Computed values

formula & space group & system & functional & remark & result & experiment \\
\hline
rutile IrO2(100) & - & d_slab = 17.9 Å & MACE-MPA-0 (machine-learned potential) & - & surface energy 1.76 J/m2 & - \\
Ru-Cu-Al compound RuCu2Al3 & Pmma & iron replacing aluminum (Fe_Al) (next to 6 Al, 4 Cu and 4 Ru), 1-in-12 replacement & GGA-PBEsol & - & lattice constant a 5.745 Å; lattice constant b 3.008 Å; lattice constant c 8.943 Å; mean distance from the doped site to its 14 nearest neighbours 2.708 Å; change in volume per atom -0.507 % & - \\
Au-Ga compound AuGa & Pnma & (001)-oriented surface, d_slab = 6.5 Å & optB88-vdW & - & work function 4.20 eV & - \\
BaSrZrSnO6 & I-4 & - & r²SCAN & - & formation energy -3.09 eV/atom & - \\
PtNiCuAl3 & P4mm & neutral Al-on-Ni antisite, 24-atom cell & r²SCAN & doubtful: the result may have an error that comes from the set-up or the analysis & mean outward shift of the defect site's first shell of neighbours 0.043 Å & - \\
Bi3SbTe6 & Pm & 2D sheet, thickness 1 layer & PBEsol+D3(BJ) & - & calculated band gap 0.87 eV & - \\
PtAuSn8 & C222 & (100) surface, 9.7 Å film & GGA-PBEsol & doubtful: the cells may differ in a second way, such as a distortion that only some of them made, so their differences needn't come from the stated change & work function 4.32 eV & - \\
W3TiSi2C6 & P31m & - & WC & - & density of states within about 0.4 eV of the Fermi level 0.434 states/eV per atom & - \\
titanium tin sulfide (TiSn2S6) & C2/m & 2D sheet, 2 layers thick & r²SCAN & - & ionization energy 6.73 eV & - \\
HfO2 & P-3m1 & sheet, 1 layer & SevenNet-l3i5+D3(BJ) (machine-learned potential) & - & cleavage energy 0.39 J/m2 & - \\
α-MnTe(10-10) & - & d_slab = 11.0 Å & GGA-PBE & not the ground state & mean distance to the nearest neighbour 2.808 Å; distance between the film's outermost nuclei 9.844 Å; shortest distance between two atoms 2.749 Å & - \\
barium strontium niobium oxide (Ba3SrNb2O9) & P-3m1 & - & GGA-PBE & - & lattice constant a 5.983 Å; lattice constant c 7.802 Å & - \\
thallium indium aluminum bromide (TlInAl2Br8) & P-1 & 2D sheet, thickness 1 layer & rev-vdW-DF2 & - & mean electron effective mass 0.58 m_e & - \\
W3MoSe7Te & Cm & antimony replacing tungsten (Sb_W) (site 1 of 3), 1-in-6 replacement & vdW-DF2 & doubtful: it includes the strain energy of another functional's geometry & substitution energy 3.41 eV & - \\
sodium copper oxide (Na2CuO2) & Immm & (010)-oriented surface, d_slab = 4.5 Å & GGA-PBE & - & net magnetic moment 0.18 μB/atom & - \\
GeSi5C6 & P3m1 & phosphorus replacing carbon (P_C) (site 6 of 6), 1-in-24 replacement & mBJ & doubtful & net spin moment of the cell 0.000 μB; largest spin moment on one atom 0.000 μB & - \\
rock-salt PbSe & Fm-3m & (001) surface, 9.2 Å film & GGA-PBEsol & - & electron affinity 3.79 eV & PbSe (Fm-3m): electron affinity = 4.2 eV \\
NaCl-type RbBr & - & neutral interstitial rubidium (Rb_i), 32-atom supercell, Br-rich conditions & PET-OMat-S (machine-learned potential) & - & formation energy 4.93 eV & - \\
Ge2Si & Pm & neutral oxygen interstitial defect (O_i), 24-atom supercell, Si-rich conditions & vdW-DF-cx & doubtful: it includes the strain energy of another functional's geometry & formation energy -3.10 eV & - \\
InHClF & Pmmm & - & GGA-PBE & - & volume 20.4 Å³/atom & - \\
beryllium yttrium niobium silicide (Be2YNbSi2) & P-3m1 & neutral beryllium-site vacancy (V_Be), 24-site supercell, all Δμ = 0 relative to the elemental phases & r²SCAN & - & formation energy 0.77 eV & - \\
titanium ruthenium oxide (TiRuO4) & P-421m & nitrogen replacing oxygen (N_O) (next to 1 Ru and 2 Ti), 12.5% N substitution & r²SCAN & - & density of states within about 0.4 eV of the Fermi level 0.490 states/eV per atom & - \\
TaNbAsP & Imm2 & (010) surface, 3.4 Å film & GGA-PBE & - & density of states within about 0.2 eV of the Fermi level 0.610 states/eV per atom & - \\
Ni2Cu3 & I4/mmm & (110) surface, 7.0 Å film & GGA-PBE & doubtful & density of states within about 0.2 eV of the Fermi level 1.000 states/eV per atom & - \\